With HSE06, we obtain for ordered In₀.₇₅Ga₁.₂₅O₃ (space group Ia-3d, no. 230) a calculated Eg (direct) of 3.39 eV and a calculated energy gap including spin-orbit interaction of 3.39 eV. With a learned potential, on slabs that it relaxed and DFT didn't, we obtain for Li₃Pt(OH)S₂ (space group Immm, no. 71) a mean surface energy γ of the equilibrium morphology (slabs relaxed by ML force field, not by DFT) of 0.37 J/m2, a Wulff area fraction of the main facet family from slabs relaxed with a machine-learning potential but not with DFT of 53 %, a flatness of the Wulff construction from slabs optimized with a machine-learned interatomic potential and not with DFT of 1.15, an equilibrium crystal shape (ECS) elongation from MLFF-relaxed slabs without DFT relaxation of 1.49 and a sphericity of the equilibrium crystal shape from slabs relaxed with a machine-learning potential rather than DFT of 0.84. With r2SCAN+rVV10, we obtain for MgCd3S4 (space group Pm-3m) a hydrogenic donor binding energy of 6.3 meV, a hydrogenic donor radius of 46.8 Å and an effective static dielectric constant seen by a point charge of 24.4. With r2SCAN, we obtain for TiTa₃Ni₁₂ (space group Fmm2, no. 42) a bulk modulus B of 235 GPa. Calculations on LaZr₄(CN₂)₂N₅ (space group R3m, no. 160) with r2SCAN yield a crystallographic density Dx of 5.09 g/cm^3, a decomposition energy (negative if stable) of 66 meV per atom and an E_coh of 6.64 eV atom⁻¹. Calculations on Rh₂₀As₃P₈ (space group P4/mmm, no. 123) with r2SCAN yield a formation energy from the elements of -0.74 eV atom⁻¹. With r2SCAN+rVV10, we obtain for CsCdAlTe3 (space group C2221) a crystallographic density Dx of 4.80 g/cm^3, a decomposition energy (negative if stable) of 66 meV per atom and an E_coh of 3.00 eV atom⁻¹. Calculations on Sc₄Hf₃Zr₂C₆N₂HF (space group R3m, no. 160) with r2SCAN yield a shear modulus of elasticity of 137 GPa and an elastic modulus of 328 GPa. Calculations on Ni₅OF₈ (space group C2/m, no. 12) with r2SCAN+U yield a bulk modulus B of 72 GPa. With r2SCAN, we obtain for a (11-20) slab of LiNi₂Sn₂ (space group P-3m1, no. 164) (no spin) a surface energy γ of 0.94 J/m2. With HSE06, we obtain for ordered Mg₀.₂₅Hg₀.₅Cd₀.₂₅Se (space group I-42m, no. 121) a calculated Eg (direct) of 1.13 eV. Calculations on Ba₃ZnO (space group I4/mcm, no. 140) with r2SCAN yield a crystallographic density Dx of 5.11 g/cm^3, a decomposition energy (negative if stable) of 31 meV per atom, an E_coh of 3.25 eV atom⁻¹ and a density of states at the Fermi level of 0.61 per eV per atom.